* hydroxylated monoclinic HfO2(001), with 7.6 bridging OH per nm², Hf atom (in C7H11HfN; bonded to N and 5 C, and to 3 O of the surface) of the adsorbed product of the step O-H* + O-Hf(C5H5)(NMe2)2* → (O)2Hf(C5H5)(NMe2)* + HNMe2 (earlier: HfCp(NMe2)3 binds at O-H and loses NMe2 as HNMe2), coverage 0.95 per nm²: PBEsol ΔSCF on r²SCAN+rVV10 geometries (remark: its lab check passed, but had no case like this; the product may have lower forms; less sure for a transition metal in a compound) XPS chemical shift of Hf 4f7/2 from the substrate component 0.04 eV